BaSrRuO4 (space group I4mm)
functional: MACE-MPA-0 (machine-learned potential)
remark: without LO-TO splitting
top optical phonon: 526 cm⁻¹

ordered Hf0.5Zr0.5N (space group P4/mmm)
functional: MACE-MPA-0 (machine-learned potential)
remark: without LO-TO splitting
top optical phonon: 455 cm⁻¹

TiNiSi4 (space group R-3m)
functional: PET-OMat-S (machine-learned potential)
remark: without LO-TO splitting
top optical phonon: 391 cm⁻¹

RuPt4 (space group I4/mmm)
functional: DFT-PBE
remark: without LO-TO splitting
top optical phonon: 213 cm⁻¹

PdSeS (space group Pca2_1)
functional: DFT-PBEsol
remark: without LO-TO splitting
top optical phonon: 372 cm⁻¹

KO4Br (space group I4_1/a)
functional: SevenNet-l3i5 (machine-learned potential)
remark: without LO-TO splitting
top optical phonon: 856 cm⁻¹

InAl2P2As (space group Imm2)
functional: DFT-PBEsol
remark: without LO-TO splitting
top optical phonon: 429 cm⁻¹

Au3AgIn (space group P3m1)
functional: MACE-MPA-0 (machine-learned potential)
remark: without LO-TO splitting
top optical phonon: 138 cm⁻¹

CoNiCu (space group P3m1)
functional: EAM (force field)
remark: without LO-TO splitting
top optical phonon: 271 cm⁻¹

half-Heusler TiNiSi
functional: DFT-PBE
remark: without LO-TO splitting
top optical phonon: 329 cm⁻¹

ordered In2S2.5Se0.5 (space group C2)
functional: SevenNet-l3i5 (machine-learned potential)
remark: without LO-TO splitting
top optical phonon: 306 cm⁻¹

ordered Ta0.5Nb0.5N (space group Imm2)
functional: PET-MAD-S 1.6 (machine-learned potential)
remark: without LO-TO splitting
top optical phonon: 570 cm⁻¹

Nb2GeSe (space group Imm2)
functional: PET-MAD-S 1.6 (machine-learned potential)
remark: without LO-TO splitting
top optical phonon: 297 cm⁻¹

TiAgAl2 (space group P4/mmm)
functional: DFT-PBEsol
remark: without LO-TO splitting
top optical phonon: 293 cm⁻¹

Cs2HF (space group R-3m)
functional: DFT-PBEsol
remark: without LO-TO splitting
top optical phonon: 634 cm⁻¹

Al4P2S3 (space group P-6m2)
functional: PET-MAD-S 1.6 (machine-learned potential)
remark: without LO-TO splitting
top optical phonon: 425 cm⁻¹

AgCuBr2 (space group R3m)
functional: DFT-PBE
remark: without LO-TO splitting
top optical phonon: 156 cm⁻¹

ordered Mg0.8Cd0.2O (space group Immm)
functional: DFT (LDA)
remark: without LO-TO splitting
top optical phonon: 627 cm⁻¹

TiMo6 (space group C2/m)
functional: EAM (force field)
remark: without LO-TO splitting
top optical phonon: 299 cm⁻¹

ScV4N5 (space group P4/mmm)
functional: SevenNet-0 (machine-learned potential)
remark: without LO-TO splitting
top optical phonon: 633 cm⁻¹

Hf3ZrN4 (space group Imm2)
functional: MACE-MPA-0 (machine-learned potential)
remark: without LO-TO splitting
top optical phonon: 594 cm⁻¹

WMoC (space group P21/c)
functional: PET-MAD-S 1.6 (machine-learned potential)
remark: without LO-TO splitting
top optical phonon: 687 cm⁻¹

ordered Si1.5Sn0.5C (space group P3m1)
functional: DFT-PBE
remark: without LO-TO splitting
top optical phonon: 839 cm⁻¹

VMoC (space group I-4m2)
functional: DFT-PBEsol
remark: without LO-TO splitting
top optical phonon: 800 cm⁻¹